Simulation summary

- cobalt aluminide [Pm-3m], freestanding 1.2-nm-thick (110)-oriented thin film, 6 atomic layers, with 8.9 H atoms/nm² adsorbed in an ordered layer on the top face: GGA-PBEsol height of H above the film's highest atom 0.88 Å, shortest distance from adsorbed H to Co 1.71 Å
- rhodium [Fm-3m], freestanding 0.67-nm-thick (110)-oriented thin film, 5 atomic layers, with 9.8 H atoms/nm² adsorbed in an ordered layer on the top face: r²SCAN (remark: magnetic here, unlike the bulk, perhaps spuriously) height of H above the film's highest atom 0.47 Å, shortest distance from adsorbed H to Rh 1.82 Å
- nickel monoaluminide [Pm-3m], freestanding 3.04-nm-thick (110)-oriented thin film, 15 atomic layers, with 8.6 H atoms/nm² adsorbed in an ordered layer on the top face: r²SCAN height of H above the film's highest atom 0.90 Å, shortest distance from adsorbed H to Ni 1.71 Å, shortest distance from adsorbed H to Al 2.04 Å
- molybdenum [Im-3m], freestanding 1.1-nm-thick (100)-oriented thin film, 7 atomic layers, with 10.1 H atoms/nm² adsorbed in an ordered layer on the top face: r²SCAN height of H above the film's highest atom 1.04 Å, shortest distance from adsorbed H to Mo 1.89 Å